crystal	symmetry	system	theory	mean atomic volume of the crystal at the computed melting point from first-principles molecular dynamics [A^3/atom]
SrScPt	P4/nmm	-	ab initio molecular dynamics (r2SCAN+rVV10, at a learned potential's melting point)	27.90
Ga2Ir2Ca3	Pbcm	-	ab initio molecular dynamics (r2SCAN, at a learned potential's melting point)	23.24
RuY2	I4/mcm	-	ab initio molecular dynamics (r2SCAN, at a learned potential's melting point)	25.34
InTcZr2	Fm-3m	temperature: melting, phases: both	ab initio molecular dynamics (r2SCAN, at a learned potential's melting point)	20.52